Simulation summary

A C atom (in C13H17HfO4; bonded to H, O and 2 C) of the adsorbed product of the step O-Hf(MeCp)2(OMe)* + O3 → O-Hf(MeCp)(OMe)(MeCpO3)* (earlier: Hf(MeCp)2Me(OMe) binds at O-H and loses Me as CH4) on α-cristobalite SiO2(101) slab with single (Q3) silanols at a coverage of 4.9 nm⁻² (adsorption density 0.61 nm⁻²) was studied in PBEsol ΔSCF on r2SCAN+rVV10 geometries (remark: its lab check passed, but had no case like this; the product may have lower forms), where its C 1s binding energy (referenced to the vacuum level of the adsorbate-free surface, calibrated to one measured line) equals 291.80 eV.
Within r2SCAN meta-GGA, an O atom (bonded to 1 Ga and 2 Zn; 3.84 Å from the defect) at interstitial H (charge -1; as a hydroxyl; nearest metals Zn at 2.4 Å, Zn at 2.4 Å, Zn at 2.5 Å, Zn at 2.5 Å and Ga at 2.6 Å) in a-InGaZnO4 (low density, 4.75 g/cc) (remark: not checked against measurements; a learned potential made the glass; it may ionize in a larger cell; metals trap two of the electrons, and in HSE06 such forms are almost never as stable as charge +1; without the cell's charged background, about 0.2 eV higher per unit of positive charge; with the core hole its sign may differ) is found to have an initial-state chemical shift of the O 1s binding energy from its mean in the defect-free film of 0.60 eV and an initial-state O 1s core-level binding energy shift relative to the same atom in the defect-free structure of 0.02 eV.